Computed values

## HfTi2C2N in I4mm, #107
HSE06 results
N(E) within ~0.2 eV of E_F: 0.192 states/eV per atom

## CoAl5 in P-3m1, (11-20) surface, 8.4 Å film
HSE06 results
remark: doubtful
N(E) within ~0.2 eV of E_F: 0.359 states/eV per atom

## (101) NbAu4 surface in I4/mmm, #139, 8.6 Å film
PBEsol results
N(E) within ~0.2 eV of E_F: 0.516 states/eV per atom

## (100) Sc2Pd3Au4 surface in C2/m, #12, 8.6 Å film
PBEsol results
N(E) within ~0.2 eV of E_F: 0.596 states/eV per atom